1. OH on an otherwise clean Cu(100) surface, not dissociated, surface concentration 0.99E14 cm-2: rev-vdW-DF2 shortest bond from adsorbate O to surface Cu 2.17 angstrom